Calculated properties

Compound  Space group  Case  Functional  Remark  Threshold displacement energy (for any lasting damage) [eV]  Threshold displacement energy (for a Frenkel pair, not necessarily of the struck atom) [eV]
boron nitride  F-43m  nitrogen recoil atom, 4 B nearest neighbours, 184-atom supercell at 0 K, initial velocity ~3° from [100] and 52° from the vector to one of those neighbours, aimed to pass 0.2 Å from the N atom 3.6 Å ahead  r²SCAN molecular dynamics  not checked against measurements  28.4  28.4